compound & theory & remark & result \\
\hline
Ni$_{44}$Au$_{31}$P$_{25}$ metallic glass (at.%) & r²SCAN & a learned potential made the glass; the alloy has partly unmixed; this method failed its lab check & κ$_{total}$(600 K) 9.88 W m-1 K-1 \\
amorphous Ge26Si18Se37Te19 & r2SCAN+rVV10 & a learned potential made the glass; its conductivities tend to be high & minimum thermal conductivity at room temperature (Cahill-Pohl model) 0.30 W m-1 K-1; glass-limit thermal conductivity from Cahill's formula for T ≫ Θ$_{D}$ 0.31 W m-1 K-1; longitudinal sound velocity 2.55 km/s; shear wave velocity 1.41 km/s \\